Calculated properties

4H-SiC(000-1) surface with every top C atom bearing one H, once 2.0 O/nm² have been adsorbed, removal of one surface atom as CO2(g), 0.98 nm² cell
functional: r²SCAN+rVV10
remark: not checked against measurements; a rebuilt layer, which a real surface needn't reach; an upper bound; on the hexagonally stacked one of this polytype's two terraces
minimum removal energy over the sites sampled, any ligands coming from the surface: 6.24 eV

diamond(111), with one H on each top C atom, after replacing 9.1 H per nm² by F, removal of one surface atom as CF2(g), 0.88 nm² cell
functional: HSE06//r²SCAN+rVV10
remark: not checked against measurements; an upper bound
minimum removal energy over the sites sampled, any ligands coming from the surface: 8.86 eV